Computed values

[r2SCAN on r2SCAN+rVV10 geometries] hydroxylated monoclinic HfO2(001), with 7.6 bridging OH per nm², F atom (bonded to C; F-C 1.34 Å; one of 3 alike) of intact adsorbed hexafluoroacetylacetone (enol), coverage 0.95 per nm² (remark: at best metastable, as a reacted form is lower): Bader charge on F in the ground state = -0.67 e, Q_Bader of F (final state, incl. core-hole charge) = 0.07 e, extra electrons in the adsorbate's Bader volumes with the core hole relative to the ground state (overestimate of charge transfer) = 0.14, peak-to-peak variation of the initial-state fluorine 1s shift among like atoms = 0.06 eV